Relaxed structures from a DFT study of these cases:
- N on O's site with added F near the interface of amorphous SiO2 on amorphous InGaZnO4
- N on O's site near the interface of amorphous SiO2 on amorphous InGaZnO4

They can include metastable forms and reference structures, such as a clean host or a free molecule. Learned potentials proposed many of the starting structures, and made any amorphous part.

A periodic cell (FGa20In20NO149Si35Zn20, charge +5, net moment 1 μB), relaxed in HSE06:
246
Lattice="11 0 0 0 11 0 0 0 26.3236" pbc="T T T"
O 6.946 4.439 0.006
Si 9.332 10.014 0.106
O 6.67 1.787 0.337
Zn 8.814 2.022 0.333
O 7.635 9.887 0.255
Zn 0.486 5.586 0.362
O 4.535 10.206 0.386
O 9.788 0.462 0.499
O 4.673 3.721 0.508
O 1.633 7.241 0.513
O 2.153 2.48 0.576
Ga 6.217 0.053 0.68
In 5.48 5.711 0.885
O 9.602 5.905 0.856
O 1.876 10.304 0.865
O 6.739 7.349 1.101
O 10.06 8.962 1.168
Ga 0.845 8.444 1.725
Zn 3.041 3.835 1.792
In 8.71 7.44 1.795
In 1.902 1.06 2.027
O 9.013 3.1 1.967
O 1.033 4.562 2.06
Zn 4.466 9.47 2.499
O 5.979 10.866 2.498
O 4.269 5.393 2.614
Ga 10.623 3.479 2.667
O 2.413 8.428 2.859
O 10.82 7.277 2.965
Zn 7.743 2.346 3.1
O 0.386 1.869 3.179
O 5.922 2.814 3.213
O 3.09 2.505 3.325
O 3.282 10.879 3.281
Zn 0.757 5.734 3.631
Zn 3.619 6.995 3.582
O 8.152 8.566 3.568
Ga 5.431 4.476 3.785
O 6.89 5.61 3.838
Zn 7.327 10.293 3.791
In 4.89 1.171 3.949
O 0.153 9.843 3.9
O 5.03 8.288 4.143
Ga 2.016 9.801 4.115
O 8.456 0.867 4.212
O 10.257 4.413 4.326
In 10.513 0.688 4.649
Zn 6.78 7.437 4.571
In 9.96 8.238 4.616
O 2.325 6.061 4.803
Ga 2.43 2.218 5.034
In 8.337 4.916 5.161
O 1.609 0.575 5.302
O 6.099 10.963 5.256
O 4.607 4.57 5.449
O 7.13 3.27 5.645
O 8.582 6.956 5.697
O 2.534 8.963 5.689
O 4.061 1.814 5.845
Zn 5.108 9.33 5.95
O 1.683 3.562 6.073
O 0.08 7.289 6.129
Ga 1.864 7.331 6.083
In 7.714 1.333 6.231
Zn 10.738 3.622 6.158
O 9.96 1.837 6.295
Ga 3.002 4.877 6.323
Ga 5.556 3.593 6.719
O 10.808 10.06 6.674
F 8.059 10.186 6.801
O 6.178 7.997 7.031
O 9.33 4.733 7.125
In 2.051 10.483 7.051
Ga 9.797 6.553 7.25
O 2.724 6.414 7.401
O 4.146 10.141 7.526
Ga 4.324 0.985 7.592
O 5.907 1.893 7.588
O 6.378 4.965 7.739
O 3.713 3.905 7.889
Ga 7.566 8.779 7.918
N 10.623 9.945 7.946
O 2.52 1.189 8.145
Zn 10.087 1.76 8.296
O 8.221 2.249 8.292
Zn 5.636 6.701 8.429
O 9.014 7.77 8.409
Ga 7.813 4.072 8.526
Ga 2.256 2.919 8.591
O 0.806 9.602 8.564
O 9.881 10.777 8.565
O 0.42 3.161 8.804
O 0.181 6.138 8.782
Ga 6.568 1.638 9.397
In 2.236 6.779 9.425
O 4.181 7.71 9.512
O 6.95 9.479 9.5
O 4.882 0.716 9.649
Ga 10.688 4.588 9.734
Zn 4.701 4.155 9.801
In 4.788 9.633 9.783
O 6.48 3.423 9.939
O 8.854 4.854 9.854
Zn 10.157 7.464 9.955
O 3.094 2.987 10.279
O 6.263 6.325 10.417
Zn 1.06 9.838 10.635
O 7.624 0.962 10.705
O 3.461 5.564 10.652
O 0.962 7.851 10.791
In 8.42 10.129 10.888
O 2.93 10.159 11.057
O 10.438 10.673 11.082
Ga 7.838 5.776 11.173
In 3.435 1.209 11.286
O 0.527 4.994 11.344
Ga 4.765 6.78 11.412
O 9.73 2.623 11.536
O 9.073 7.111 11.536
Zn 2.296 4.162 11.608
In 7.64 2.621 11.935
O 1.468 1.796 12.147
O 5.519 2.099 12.147
O 4.897 8.564 12.105
Ga 10.705 1.177 12.189
O 7.502 4.61 12.556
In 0.447 6.867 12.627
Zn 10.416 3.992 12.708
O 7.725 9.571 12.732
O 4.697 5.771 13.098
In 3.034 9.254 13.11
Zn 8.651 7.941 13.331
O 3.646 0.905 13.405
O 2.419 7.031 13.356
O 2.508 4.321 13.521
O 9.961 0.112 13.597
Si 5.191 1.44 13.607
O 10.49 8.437 13.62
Ga 6.002 9.186 13.573
O 10.22 5.613 13.736
O 6.096 0.104 13.84
O 1.389 10.196 13.79
Si 3.266 5.723 13.94
O 8.261 2.176 14.082
O 10.883 2.689 14.095
In 6.087 4.392 14.118
Zn 8.018 0.211 14.171
In 2.005 2.208 14.179
Si 10.879 9.899 14.226
O 6.982 7.773 14.363
O 5.3 2.628 14.659
O 4.366 9.159 14.688
Si 9.544 2.581 15.042
Si 9.896 5.518 15.349
O 3.611 5.737 15.499
O 9.239 4.066 15.611
O 6.56 5.465 15.675
O 8.875 6.719 15.704
Si 7.247 6.883 15.74
O 10.436 9.945 15.783
O 2.143 2.137 16.122
O 0.297 5.699 16.095
O 9.87 1.522 16.203
Si 4.22 9.748 16.239
O 2.902 10.638 16.434
O 5.538 10.629 16.418
O 8.017 10.831 16.484
Si 9.639 0 16.725
O 4.562 3.784 17.002
Si 3.786 5.185 17.046
O 6.73 7.687 17.018
Si 2.587 1.055 17.215
O 4.264 8.549 17.287
Si 6.662 0.236 17.376
O 6.453 1.836 17.437
O 2.295 5.051 17.649
Si 0.768 5.576 17.642
O 3.922 1.489 18.025
Si 5.098 2.596 17.954
O 4.698 6.153 17.958
Si 5.396 7.596 17.95
O 10.045 10.758 18.239
O 1.418 0.843 18.291
O 0.682 7.059 18.276
O 10.747 4.579 18.401
O 6.635 10.589 18.85
Si 0.04 0.723 19.103
O 10.207 2.1 19.182
O 5.466 3.198 19.401
O 5.903 8.113 19.394
Si 10.45 3.61 19.663
Si 1.219 7.442 19.745
O 2.68 8.132 19.656
Si 5.982 9.632 19.991
O 3.209 4.128 20.365
O 4.439 9.974 20.359
O 9.179 4.131 20.542
O 0.238 8.475 20.503
O 0.329 0.109 20.551
O 0.748 3.541 20.605
Si 4.774 3.921 20.648
O 1.354 6.072 20.58
O 5.373 5.409 20.889
Si 3.402 8.864 20.909
Si 1.84 4.615 21.037
O 6.784 9.741 21.376
Si 0.681 9.774 21.377
O 2.254 9.634 21.747
O 4.105 7.69 21.802
O 4.966 3.021 21.978
Si 8.857 3.945 22.109
Si 5.07 6.432 22.093
O 7.553 3.051 22.382
O 6.508 7.019 22.511
O 1.986 4.677 22.639
O 10.175 3.338 22.823
O 8.963 8.038 22.821
O 10.887 9.829 22.77
O 6.12 0.854 22.856
Si 6.147 2.45 22.906
O 8.607 5.38 22.889
Si 6.791 10.391 22.867
Si 7.953 6.843 23.148
O 8.37 10.595 23.206
O 4.437 5.533 23.323
Si 9.487 9.459 23.419
Si 3.012 4.928 23.828
O 6.073 9.514 24.023
O 5.855 2.914 24.443
Si 10.583 3.313 24.378
O 3.048 3.505 24.642
O 0.746 2.227 24.669
O 2.445 6.131 24.782
O 7.711 6.825 24.777
O 10.909 4.787 25.011
O 9.703 9.338 25.021
O 9.139 3.051 25.125
O 2.92 0.734 25.163
O 2.785 8.938 25.157
Si 2.244 2.24 25.279
In 8.739 5.122 25.507
In 6.352 8.276 25.559
Si 2.832 7.397 25.695
Si 5.969 3.153 26.018
Si 3.015 10.324 25.978
O 4.394 7.2 26.178

A periodic cell (FGa20In20NO149Si35Zn20, charge +4), relaxed in HSE06:
246
Lattice="11 0 0 0 11 0 0 0 26.3236" pbc="T T T"
O 6.92 4.462 0.05
Si 9.302 10.017 0.098
O 7.603 9.911 0.249
Zn 8.809 2.037 0.327
O 6.653 1.812 0.356
Zn 0.482 5.679 0.377
O 4.515 10.262 0.355
O 9.767 0.472 0.457
O 4.642 3.747 0.524
O 1.614 7.33 0.547
O 2.152 2.497 0.597
Ga 6.186 0.076 0.682
In 5.454 5.743 0.917
O 9.597 5.918 0.914
O 1.875 10.326 0.883
O 6.747 7.359 1.096
O 10.034 8.981 1.158
Zn 3.038 3.857 1.848
In 8.711 7.465 1.834
Ga 0.868 8.57 1.803
O 9.056 3.131 1.939
O 1.073 4.623 2.043
In 1.957 1.075 2.054
Zn 4.44 9.459 2.55
O 5.952 10.85 2.495
Ga 10.658 3.546 2.643
O 4.301 5.411 2.658
O 2.537 8.47 2.872
O 10.874 7.327 2.971
Zn 7.773 2.416 3.082
O 0.436 1.938 3.161
O 5.946 2.84 3.198
O 3.31 10.927 3.33
O 3.096 2.509 3.366
Zn 0.812 5.79 3.632
O 8.189 8.586 3.58
Zn 3.674 7.017 3.66
O 0.272 9.88 3.677
Zn 7.361 10.306 3.73
Ga 5.488 4.501 3.813
O 6.931 5.649 3.877
In 4.941 1.193 3.966
O 8.479 0.895 4.118
O 5.098 8.304 4.207
Ga 2.073 9.836 4.179
O 10.292 4.477 4.288
In 10.517 0.706 4.513
In 10.016 8.298 4.611
Zn 6.846 7.466 4.699
O 2.354 6.066 4.822
Ga 2.41 2.114 5.071
In 8.387 4.955 5.199
O 6.23 10.979 5.25
O 1.531 0.484 5.415
O 4.648 4.545 5.462
O 7.171 3.3 5.624
O 8.652 6.987 5.703
O 2.59 8.959 5.705
O 4.047 1.71 5.824
Zn 5.182 9.371 5.962
O 1.719 3.523 6.067
Zn 10.791 3.684 6.089
Ga 1.928 7.332 6.146
O 0.141 7.384 6.134
In 7.749 1.355 6.196
O 9.966 1.898 6.183
O 9.741 10.023 6.179
Ga 3.033 4.836 6.323
Ga 5.62 3.639 6.757
O 6.304 8.031 7.009
N 10.667 10.152 7.03
O 9.425 4.789 7.119
In 2.092 10.319 7.246
Ga 9.866 6.64 7.274
O 2.791 6.348 7.399
O 4.274 10.154 7.526
Ga 4.351 0.997 7.585
O 5.934 1.933 7.551
F 7.642 10.663 7.619
O 6.462 5.01 7.734
O 3.79 3.855 7.881
O 10.425 10.842 8.005
Ga 7.557 8.834 8.057
O 2.542 1.164 8.162
Zn 10.145 1.925 8.177
O 8.286 2.297 8.276
Zn 5.685 6.724 8.423
O 9.126 7.958 8.39
Ga 2.326 2.907 8.622
Ga 7.844 4.088 8.575
O 1.651 8.965 8.669
O 0.491 3.208 8.806
O 0.172 6.223 8.782
Ga 6.634 1.587 9.325
In 2.255 7.049 9.35
O 4.325 7.698 9.515
O 4.915 0.737 9.627
Ga 10.741 4.665 9.695
O 6.891 9.194 9.728
Zn 4.758 4.207 9.838
In 4.758 9.658 9.762
O 6.529 3.369 9.923
O 8.894 4.89 9.863
Zn 10.183 7.544 9.998
O 3.147 3.017 10.313
O 6.214 6.125 10.427
Zn 1.124 9.748 10.384
O 3.4 5.647 10.606
O 7.63 0.858 10.662
O 10.417 10.601 10.751
O 0.924 7.822 10.944
In 8.379 10.001 10.963
O 2.978 10.156 11.088
Ga 7.84 5.767 11.187
In 3.44 1.209 11.286
O 0.492 4.957 11.362
Ga 4.753 6.772 11.376
O 9.713 2.545 11.476
O 8.956 7.198 11.512
Zn 2.324 4.27 11.563
Ga 10.702 1.053 11.946
In 7.636 2.566 11.872
O 1.426 1.696 12.08
O 5.552 2.106 12.168
O 4.885 8.498 12.164
O 7.563 4.56 12.554
Zn 10.397 3.916 12.656
In 0.457 6.807 12.686
O 7.725 9.564 12.847
O 4.695 5.705 13.082
In 2.999 9.173 13.075
O 10.001 0.056 13.398
O 3.628 0.995 13.407
O 2.425 6.986 13.397
Zn 8.632 7.887 13.393
O 2.493 4.287 13.497
Si 5.191 1.456 13.627
O 10.473 8.393 13.634
Ga 5.956 9.164 13.619
O 10.157 5.573 13.716
O 6.048 0.086 13.844
O 1.407 10.142 13.837
Si 3.276 5.668 13.937
O 8.274 2.116 14.044
Zn 8.013 0.183 14.082
In 1.938 2.174 14.126
O 10.878 2.739 14.126
In 6.122 4.37 14.084
Si 10.869 9.88 14.161
O 6.931 7.737 14.391
O 5.362 2.619 14.695
O 4.312 9.159 14.699
Si 9.523 2.569 15.017
Si 9.843 5.475 15.327
O 3.598 5.697 15.502
O 9.153 4.04 15.596
O 6.517 5.429 15.684
O 8.837 6.688 15.698
O 10.335 9.977 15.689
Si 7.206 6.844 15.757
O 2.14 2.109 16.08
O 0.243 5.647 16.083
O 9.839 1.519 16.189
Si 4.174 9.736 16.247
O 5.485 10.631 16.432
O 2.851 10.606 16.476
O 7.969 10.828 16.506
Si 9.588 0.001 16.694
O 4.529 3.765 17.029
Si 3.755 5.164 17.048
O 6.71 7.641 17.051
Si 2.555 1.052 17.201
O 4.244 8.531 17.29
Si 6.617 0.229 17.383
O 6.42 1.828 17.475
O 2.257 5.036 17.644
Si 0.725 5.542 17.627
O 3.883 1.475 18.032
Si 5.06 2.58 17.977
O 4.652 6.137 17.974
Si 5.363 7.574 17.962
O 10.043 10.734 18.193
O 1.385 0.88 18.286
O 0.627 7.027 18.261
O 10.718 4.544 18.401
O 6.59 10.572 18.856
Si 0.007 0.709 19.076
O 10.158 2.075 19.188
O 5.411 3.18 19.432
O 5.858 8.098 19.411
O 2.621 8.113 19.639
Si 10.415 3.583 19.666
Si 1.161 7.42 19.727
Si 5.927 9.624 19.992
O 4.378 9.963 20.341
O 3.165 4.127 20.415
O 0.286 0.084 20.523
O 9.139 4.104 20.537
O 0.18 8.454 20.486
O 0.707 3.525 20.621
O 1.296 6.059 20.577
Si 4.732 3.916 20.677
O 5.339 5.404 20.905
Si 3.345 8.85 20.889
Si 1.784 4.613 21.063
Si 0.626 9.755 21.357
O 6.715 9.757 21.383
O 2.197 9.613 21.731
O 4.051 7.683 21.786
O 4.937 3.029 22.012
Si 8.821 3.951 22.108
Si 5.022 6.437 22.099
O 7.529 3.041 22.399
O 6.449 7.033 22.531
O 1.917 4.714 22.668
O 10.148 3.379 22.838
O 8.556 5.401 22.833
O 8.904 8.049 22.804
O 10.838 9.823 22.752
O 6.077 0.864 22.899
Si 6.121 2.461 22.937
Si 6.748 10.4 22.875
Si 7.906 6.845 23.141
O 8.331 10.608 23.189
O 4.377 5.552 23.329
Si 9.437 9.462 23.408
Si 2.956 4.96 23.853
O 6.048 9.508 24.027
Si 10.548 3.372 24.395
O 5.84 2.946 24.47
O 0.704 2.284 24.703
O 3.01 3.533 24.654
O 2.41 6.16 24.827
O 7.689 6.82 24.774
O 10.866 4.845 25.032
O 9.649 9.332 25.007
O 9.1 3.1 25.132
O 2.862 0.76 25.153
O 2.771 8.97 25.152
Si 2.208 2.272 25.302
In 8.713 5.157 25.574
In 6.342 8.289 25.574
Si 2.808 7.441 25.728
Si 5.945 3.18 26.048
Si 2.996 10.355 25.973
O 4.374 7.231 26.197

A periodic cell (FGa20In20NO149Si35Zn20, charge +4), relaxed in HSE06:
246
Lattice="11 0 0 0 11 0 0 0 26.3236" pbc="T T T"
O 6.909 4.456 0.034
Si 9.3 10.015 0.118
O 6.645 1.806 0.349
Zn 8.794 2.035 0.349
O 7.602 9.902 0.255
Zn 0.448 5.625 0.398
O 4.505 10.246 0.377
O 9.759 0.469 0.49
O 4.631 3.739 0.513
O 1.603 7.279 0.534
O 2.11 2.523 0.583
Ga 6.188 0.071 0.68
In 5.439 5.735 0.896
O 9.564 5.942 0.891
O 1.855 10.35 0.861
O 6.722 7.355 1.096
O 10.019 8.976 1.195
Zn 3.012 3.877 1.82
Ga 0.803 8.454 1.778
In 8.663 7.454 1.875
In 1.896 1.084 2.024
O 9.027 3.107 1.975
O 1.024 4.619 2.091
Zn 4.418 9.508 2.545
O 5.947 10.89 2.494
O 4.264 5.431 2.632
Ga 10.621 3.528 2.69
O 2.35 8.49 2.907
O 10.771 7.295 2.989
Zn 7.745 2.4 3.131
O 0.406 1.916 3.21
O 5.929 2.897 3.178
O 3.07 2.517 3.307
O 3.239 10.922 3.317
Zn 3.588 7.041 3.602
O 8.108 8.581 3.637
Zn 0.741 5.782 3.704
Ga 5.458 4.547 3.808
Zn 7.28 10.312 3.821
In 4.885 1.245 3.885
O 6.911 5.684 3.9
O 0.106 9.866 3.978
O 5 8.327 4.129
O 8.423 0.891 4.209
Ga 1.982 9.865 4.213
O 10.232 4.452 4.332
In 10.484 0.737 4.631
In 9.934 8.243 4.666
O 2.328 6.118 4.816
Zn 6.75 7.473 4.761
Ga 2.379 2.187 5.017
O 6.034 0.032 5.235
In 8.327 4.954 5.247
O 1.569 0.553 5.415
O 4.643 4.641 5.461
O 7.101 3.292 5.649
O 2.556 9.02 5.745
O 4.07 1.91 5.758
O 8.61 6.985 5.779
Zn 5.035 9.364 5.906
O 1.693 3.585 6.012
Zn 10.762 3.662 6.141
O 0.12 7.247 6.094
In 7.698 1.377 6.25
Ga 1.905 7.383 6.166
O 9.931 1.877 6.268
Ga 3.01 4.89 6.292
F 7.97 10.222 6.74
Ga 5.544 3.64 6.762
O 10.602 9.812 6.836
O 6.209 7.974 6.879
O 9.381 4.746 7.144
Ga 9.87 6.583 7.309
In 1.979 10.409 7.283
Ga 4.335 1.01 7.372
O 2.786 6.379 7.393
O 4.241 10.193 7.519
O 5.906 1.885 7.628
O 6.457 4.996 7.723
Ga 7.571 8.759 7.838
N 10.187 10.436 7.795
O 3.797 3.906 7.864
O 2.648 1.228 8.138
O 0.065 0.214 8.284
Zn 10.13 1.993 8.321
O 8.253 2.243 8.295
Zn 5.665 6.697 8.379
O 9.028 7.821 8.424
Ga 2.362 2.943 8.629
Ga 7.824 4.057 8.58
O 1.637 8.939 8.644
O 0.534 3.278 8.78
O 0.172 6.224 8.785
In 2.279 7.056 9.348
O 6.914 9.47 9.396
Ga 6.5 1.604 9.463
O 4.357 7.706 9.477
Ga 10.759 4.679 9.719
In 4.726 9.674 9.681
O 4.887 0.709 9.869
O 6.499 3.406 9.925
Zn 4.748 4.223 9.856
O 8.905 4.824 9.88
Zn 10.185 7.545 9.997
O 3.143 3.017 10.333
O 6.274 6.199 10.424
Zn 1.089 9.691 10.389
O 3.446 5.658 10.59
O 7.638 0.917 10.702
In 8.318 10.014 10.846
O 10.375 10.502 10.817
O 0.939 7.777 10.942
O 2.906 10.079 11.085
Ga 7.878 5.766 11.19
In 3.302 1.142 11.258
O 0.531 4.948 11.37
Ga 4.8 6.771 11.387
O 9.803 2.507 11.467
O 9.008 7.182 11.521
Zn 2.374 4.304 11.572
In 7.765 2.614 11.913
Ga 10.693 0.967 11.98
O 1.402 1.629 12.109
O 4.89 8.498 12.141
O 5.733 2.382 12.355
O 7.63 4.601 12.576
Zn 10.508 3.864 12.675
In 0.436 6.795 12.692
O 7.699 9.559 12.736
O 4.695 5.695 13.074
In 2.982 9.106 13.059
O 3.694 1.083 13.319
O 2.421 6.965 13.395
Zn 8.629 7.93 13.363
O 10.006 0.024 13.463
O 2.511 4.271 13.502
Ga 5.954 9.193 13.582
Si 5.244 1.518 13.656
O 10.206 5.513 13.721
O 10.476 8.373 13.673
O 6.077 0.117 13.786
Si 3.286 5.658 13.945
O 1.424 10.114 13.858
Zn 8.033 0.181 14.022
In 6.104 4.269 14.024
O 8.327 2.113 14.063
In 1.987 2.161 14.143
O 10.926 2.705 14.16
Si 10.891 9.848 14.213
O 6.946 7.801 14.384
O 4.318 9.194 14.665
O 5.325 2.576 14.84
Si 9.569 2.551 15.052
Si 9.852 5.459 15.323
O 3.583 5.692 15.511
O 9.195 4.017 15.631
O 6.486 5.43 15.571
O 8.822 6.662 15.644
Si 7.193 6.828 15.702
O 10.378 9.946 15.745
O 2.159 2.104 16.098
O 0.239 5.675 16.093
O 9.875 1.495 16.219
Si 4.197 9.746 16.224
O 5.512 10.639 16.403
O 2.872 10.607 16.476
O 7.992 10.816 16.523
Si 9.608 10.98 16.724
O 6.723 7.585 17.032
O 4.519 3.772 17.069
Si 3.745 5.166 17.061
Si 2.574 1.044 17.215
O 4.276 8.533 17.256
Si 6.634 0.23 17.377
O 6.439 1.828 17.481
Si 0.716 5.559 17.635
O 2.245 5.047 17.656
Si 5.379 7.567 17.943
O 3.905 1.461 18.044
Si 5.075 2.574 17.982
O 4.639 6.146 17.98
O 10.053 10.726 18.229
O 1.401 0.869 18.299
O 0.618 7.044 18.27
O 10.708 4.559 18.408
O 6.589 10.572 18.849
Si 0.023 0.709 19.095
O 10.174 2.077 19.195
O 5.434 3.159 19.444
O 5.871 8.099 19.391
O 2.622 8.135 19.634
Si 10.415 3.589 19.667
Si 1.166 7.434 19.731
Si 5.938 9.619 19.986
O 3.173 4.119 20.389
O 4.394 9.959 20.351
O 0.306 0.094 20.547
O 9.138 4.105 20.543
O 0.188 8.46 20.506
O 0.708 3.537 20.621
O 1.318 6.069 20.57
Si 4.737 3.904 20.67
O 5.346 5.39 20.902
Si 3.354 8.85 20.891
Si 1.799 4.616 21.044
O 6.734 9.747 21.377
Si 0.639 9.759 21.375
O 2.211 9.61 21.747
O 4.056 7.671 21.776
O 4.923 3.02 22.013
Si 8.816 3.946 22.111
Si 5.033 6.43 22.088
O 7.518 3.046 22.398
O 6.464 7.033 22.503
O 1.939 4.709 22.647
O 10.137 3.364 22.843
O 8.921 8.039 22.828
O 10.848 9.824 22.77
O 6.084 0.855 22.882
Si 6.112 2.451 22.93
O 8.56 5.391 22.856
Si 6.753 10.39 22.87
Si 7.908 6.843 23.142
O 8.333 10.593 23.208
O 4.396 5.551 23.33
Si 9.449 9.457 23.428
Si 2.966 4.963 23.836
O 6.04 9.505 24.023
Si 10.543 3.35 24.397
O 5.827 2.928 24.464
O 0.706 2.264 24.68
O 3.006 3.543 24.65
O 2.405 6.173 24.786
O 7.665 6.817 24.77
O 10.867 4.823 25.037
O 9.667 9.335 25.03
O 9.101 3.083 25.147
O 2.887 0.775 25.161
O 2.753 8.972 25.162
Si 2.206 2.279 25.29
In 8.702 5.151 25.554
In 6.331 8.287 25.571
Si 2.795 7.434 25.709
Si 5.935 3.171 26.039
Si 2.988 10.363 25.977
O 4.357 7.227 26.188

A periodic cell (FGa20In20NO149Si35Zn20, charge +3, net moment 1 μB), relaxed in HSE06:
246
Lattice="11 0 0 0 11 0 0 0 26.3236" pbc="T T T"
O 6.9 4.537 0.049
Si 9.327 10.069 0.074
O 4.694 10.31 0.083
O 7.636 9.964 0.204
O 9.811 0.524 0.416
O 6.712 1.881 0.421
Zn 8.863 2.098 0.364
Zn 0.469 5.831 0.421
O 4.651 3.763 0.55
O 1.584 7.495 0.529
O 2.137 2.477 0.648
Ga 6.245 0.133 0.684
O 2.067 10.384 0.799
In 5.411 5.796 0.909
O 9.574 6.03 0.979
O 6.657 7.461 1.114
O 10.013 9.041 1.16
In 8.627 7.596 1.8
Ga 0.931 8.788 1.83
Zn 3.018 3.845 1.857
O 9.093 3.188 1.971
O 1.075 4.738 2.05
In 1.9 1.012 2.113
O 6.004 10.793 2.475
Ga 10.679 3.649 2.69
O 4.308 5.424 2.666
Zn 4.557 9.412 2.687
O 2.717 8.491 2.863
Zn 7.822 2.405 3.094
O 0.016 7.562 3.104
O 0.685 10.293 3.116
O 5.992 2.838 3.188
O 0.508 2.11 3.27
O 3.152 2.528 3.352
O 3.465 10.952 3.354
Zn 0.84 5.907 3.636
O 8.156 8.532 3.629
Zn 3.695 7.008 3.705
Ga 5.478 4.483 3.805
Zn 7.406 10.295 3.751
O 6.927 5.617 3.904
In 4.999 1.216 3.987
O 8.522 0.866 4.075
Ga 2.187 9.882 4.144
O 10.28 4.599 4.31
O 5.116 8.282 4.35
In 10.58 0.714 4.468
In 9.899 8.107 4.739
Zn 6.81 7.398 4.793
O 2.373 6.095 4.851
Ga 2.426 2.17 5.026
In 8.343 4.876 5.241
O 6.28 10.976 5.277
O 1.595 0.532 5.362
O 4.659 4.551 5.465
O 7.135 3.219 5.657
O 2.366 8.993 5.717
O 10.357 9.927 5.735
O 4.076 1.782 5.828
O 8.545 6.903 5.813
Zn 5.219 9.375 6.05
O 9.956 1.957 6.1
O 1.734 3.542 6.078
Zn 10.807 3.704 6.064
In 7.797 1.304 6.229
O 0.089 7.109 6.153
Ga 1.867 7.335 6.194
Ga 3.042 4.863 6.316
Ga 5.565 3.566 6.768
N 9.75 10.301 6.903
O 6.315 8.025 7.089
O 9.367 4.697 7.167
In 1.825 10.379 7.227
O 2.795 6.355 7.406
Ga 9.833 6.522 7.375
Ga 4.3 0.945 7.531
O 4.186 10.122 7.52
O 5.874 1.886 7.617
O 10.661 10.828 7.703
O 6.453 4.927 7.753
F 7.355 10.681 7.804
O 3.784 3.864 7.886
Zn 10.207 1.77 8.099
Ga 7.584 8.822 8.125
O 2.533 1.142 8.192
O 8.317 2.177 8.273
Zn 5.72 6.66 8.443
Ga 7.868 3.989 8.548
O 9.105 7.864 8.453
Ga 2.324 2.908 8.595
O 1.574 8.875 8.586
O 0.484 3.14 8.791
O 0.16 6.131 8.828
Ga 6.633 1.474 9.328
In 2.259 7.003 9.348
O 4.329 7.64 9.518
O 4.901 0.657 9.74
Ga 10.728 4.558 9.722
In 4.744 9.599 9.718
Zn 4.798 4.137 9.839
O 6.888 9.082 9.808
O 6.564 3.276 9.918
O 8.885 4.815 9.873
Zn 10.19 7.475 10.029
O 3.149 2.974 10.302
Zn 1.059 9.662 10.302
O 6.212 6.046 10.443
O 3.404 5.601 10.603
O 7.591 0.791 10.727
O 10.38 10.538 10.711
O 0.938 7.766 10.949
In 8.356 9.931 11.011
O 2.891 10.043 11.046
In 3.282 1.099 11.177
Ga 7.855 5.731 11.193
O 9.748 2.504 11.443
O 0.501 4.895 11.372
Ga 4.753 6.717 11.378
O 8.966 7.163 11.546
Zn 2.348 4.237 11.555
In 7.697 2.579 11.813
Ga 10.676 0.977 11.907
O 1.383 1.627 12.053
O 4.86 8.449 12.152
O 5.693 2.411 12.376
O 7.651 4.552 12.58
Zn 10.413 3.859 12.661
In 0.449 6.756 12.682
O 7.737 9.508 12.912
In 2.962 9.088 13.032
O 4.686 5.646 13.083
O 3.652 1.05 13.252
O 10 0.006 13.379
O 2.418 6.935 13.397
O 2.489 4.24 13.494
Zn 8.623 7.817 13.455
Si 5.191 1.483 13.633
O 10.479 8.349 13.647
Ga 5.932 9.138 13.586
O 6.024 0.084 13.712
O 10.198 5.508 13.724
O 1.415 10.105 13.844
Si 3.275 5.619 13.938
In 6.088 4.184 13.997
Zn 7.983 0.172 14.063
In 1.955 2.135 14.088
O 8.293 2.086 14.065
O 10.896 2.695 14.129
Si 10.871 9.842 14.156
O 6.844 7.67 14.357
O 4.288 9.173 14.661
O 5.262 2.507 14.847
Si 9.545 2.535 15.026
Si 9.83 5.437 15.317
O 3.553 5.666 15.513
O 9.18 3.997 15.623
O 6.481 5.307 15.583
O 8.776 6.637 15.595
Si 7.131 6.734 15.682
O 10.34 9.952 15.688
O 2.159 2.084 16.044
O 0.196 5.669 16.115
O 9.879 1.499 16.205
Si 4.178 9.742 16.208
O 5.486 10.657 16.355
O 2.847 10.587 16.479
O 7.97 10.84 16.461
Si 9.591 10.983 16.682
O 6.692 7.504 17.015
O 4.499 3.764 17.088
Si 3.709 5.146 17.059
Si 2.55 1.042 17.184
Si 6.611 0.236 17.331
O 4.289 8.547 17.258
O 6.412 1.827 17.49
Si 0.689 5.54 17.648
O 2.21 5.005 17.655
Si 5.359 7.544 17.937
O 3.871 1.45 18.036
Si 5.043 2.563 17.999
O 4.579 6.145 17.983
O 10.017 10.735 18.195
O 1.355 0.895 18.251
O 0.625 7.031 18.273
O 10.676 4.562 18.441
O 6.592 10.537 18.78
Si 10.989 0.719 19.064
O 10.144 2.085 19.212
O 5.88 8.079 19.375
O 5.394 3.135 19.469
O 2.637 8.126 19.617
Si 10.388 3.593 19.704
Si 1.184 7.422 19.727
Si 5.955 9.611 19.943
O 4.414 9.956 20.314
O 3.147 4.07 20.45
O 0.294 0.086 20.502
O 0.204 8.452 20.489
O 9.123 4.118 20.589
O 1.339 6.062 20.573
O 0.683 3.542 20.654
Si 4.72 3.89 20.707
O 5.301 5.39 20.911
Si 3.368 8.86 20.866
Si 1.782 4.61 21.088
Si 0.649 9.764 21.342
O 6.778 9.792 21.306
O 2.225 9.641 21.699
O 4.058 7.691 21.767
O 4.945 3.036 22.059
Si 5.017 6.44 22.099
Si 8.82 3.993 22.169
O 7.538 3.071 22.459
O 6.458 7.019 22.495
O 1.911 4.74 22.69
O 10.868 9.822 22.737
O 8.906 8.066 22.821
Si 6.795 10.407 22.813
O 6.111 0.867 22.879
O 10.161 3.448 22.891
O 8.548 5.436 22.902
Si 6.133 2.462 22.977
O 8.373 10.636 23.142
Si 7.885 6.888 23.184
O 4.361 5.594 23.351
Si 9.463 9.483 23.398
Si 2.929 5.035 23.886
O 6.107 9.45 23.9
O 5.843 2.914 24.517
Si 10.552 3.463 24.452
O 0.705 2.373 24.75
O 2.984 3.642 24.736
O 2.365 6.266 24.806
O 7.641 6.895 24.81
O 9.698 9.381 24.991
O 2.916 0.867 25.084
O 10.853 4.944 25.088
O 2.83 9.046 25.057
O 9.103 3.19 25.181
Si 2.213 2.337 25.347
In 8.706 5.248 25.624
In 6.231 8.403 25.586
Si 2.778 7.549 25.706
Si 3.118 10.441 25.864
Si 5.964 3.214 26.087
O 4.335 7.278 26.181
